DFT results

r²SCAN+U gives Co2Au2O5 (P-1) a formation energy per atom of -0.64 eV per atom.